According to HSE06, MgCdZn₂Ge₂O₈ (Imm2) (remark: doubtful: it includes the strain energy of another functional's geometry) has an energy of mixing ΔE_mix (reference states: CdZnGeO₄ and MgZnGeO₄, both in space group Imma) of 13.86 meV/atom.